We ran HSE06 + SOC on mobile holes (h⁺) in ordered BaTe0.75Se0.25 (#65) and found that its Seebeck coefficient at 300 K and a carrier concentration of 1e+18 cm⁻³ is 476 μV/K, its Seebeck coefficient at 300 K and a carrier concentration of 1e+19 cm⁻³ is 285 μV/K, its Seebeck coefficient at 300 K and a carrier concentration of 1e+20 cm⁻³ is 122 μV/K and its Seebeck coefficient at 300 K and a carrier concentration of 1e+21 cm⁻³ is 40 μV/K.